DFT results

* Nb5Ge3B (P63/mcm): r2SCAN (remark: without LO-TO splitting) highest zone-center phonon frequency 587 cm-1
* CaCl2·2H2O (Pbcn): r2SCAN+rVV10 (remark: without LO-TO splitting) highest zone-center phonon frequency 3643 cm-1